1. Ba2Hg [I4/mmm], In substituting for Hg, 1 in 9: r2SCAN cell length a 4.229 Å, cell parameter along the c axis 15.45 Å, average nearest-neighbor distance at the 8-coordinate dopant site 3.597 Å, per-atom volume change ΔV/V0 0.585 %
2. C3 Nb2 Ta2, film with its surfaces parallel to the (11-20) planes, ~8 Å thick, indexed on the ordered crystal's axes: PBEsol cell length a 5.393 Å, unit cell dimension b 10.31 Å, ⟨dNN⟩ 2.097 Å, separation of the outermost nuclei along the surface normal 6.274 Å
3. Au1 Bi1 O6 Sr2 [C2/m], lutetium dopant on a strontium site, on 1 of 10 sublattice sites: r2SCAN cell length a 11.34 Å, unit cell dimension b 5.605 Å, cell parameter along the c axis 5.164 Å, average nearest-neighbor distance at the 5-coordinate dopant site 2.302 Å, per-atom volume change ΔV/V0 -0.414 %
4. chalcopyrite CdSiAs2 [I-42d]: HSE06 cell length a 5.922 Å, cell parameter along the c axis 10.95 Å [lab value: a = 5.884, c = 10.882 Å (chalcopyrite, 298 K)]
5. D03 Fe3Ga [Fm-3m], mercury dopant on a gallium site, on 1 of 8 sublattice sites: r2SCAN cell length a 5.834 Å, average nearest-neighbor distance at the 8-coordinate dopant site 2.597 Å, per-atom volume change ΔV/V0 2.049 %
6. In1 Ni3 [P6_3/mmc], gallium dopant on an indium site, on 1 of 6 sublattice sites: PBEsol cell length a 5.223 Å, cell parameter along the c axis 4.151 Å, average nearest-neighbor distance at the 12-coordinate dopant site 2.557 Å, per-atom volume change ΔV/V0 -1.960 %
7. Nb13 W3 [Amm2]: r2SCAN cell length a 6.522 Å, unit cell dimension b 9.277 Å, cell parameter along the c axis 9.264 Å
8. Cu1 In3 Pd4 [P4/mmm], platinum dopant on a palladium site (8-fold site), on 1 of 16 sublattice sites: r2SCAN cell length a 3.230 Å, cell parameter along the c axis 12.60 Å, average nearest-neighbor distance at the 8-coordinate dopant site 2.833 Å, per-atom volume change ΔV/V0 0.099 %
9. S1 Se1 Zr1 [P3m1]: r2SCAN+D3(BJ) cell length a 3.728 Å, cell parameter along the c axis 24.05 Å
10. O9 Sr3 Ta2 Ti1 [P-3m1]: r2SCAN cell length a 5.650 Å, cell parameter along the c axis 6.923 Å
11. Ag6 In4 Sr1 [P3]: r2SCAN cell length a 7.773 Å, cell parameter along the c axis 4.660 Å
12. TiPt4, (001) film, about 14 Å thick (on the ordered crystal's own axes): PBEsol cell length a 3.961 Å, unit cell dimension b 5.451 Å, ⟨dNN⟩ 2.659 Å, separation of the outermost nuclei along the surface normal 12.32 Å
13. Ga2 Ir2 La1 Sr1 [P-3m1], platinum dopant on an iridium site, on 1 of 8 sublattice sites: r2SCAN cell length a 4.296 Å, cell parameter along the c axis 8.654 Å, average nearest-neighbor distance at the 3-coordinate dopant site 2.522 Å, per-atom volume change ΔV/V0 0.260 %
14. ordered YTa0.5Nb0.5O4 [P1]: r2SCAN cell length a 3.971 Å, unit cell dimension b 7.029 Å, cell parameter along the c axis 7.130 Å
15. As2 B1 In3 Sb2 [P1]: r2SCAN cell length a 4.205 Å, unit cell dimension b 7.321 Å, cell parameter along the c axis 7.461 Å
16. As2 Ca3 P1 [P-62m], lithium dopant on a calcium site (site 2 of 2), on 1 of 18 sublattice sites: r2SCAN cell length a 7.758 Å, cell parameter along the c axis 5.838 Å, average nearest-neighbor distance at the 6-coordinate dopant site 2.977 Å, per-atom volume change ΔV/V0 -0.755 %